Simulation summary

[r2SCAN+rVV10] Ga2Mg5Bi (space group I4/mmm), +0.8% biaxial strain in the (001) plane: electronic density of states near the Fermi level (within about 0.2 eV) = 0.373 states/eV per atom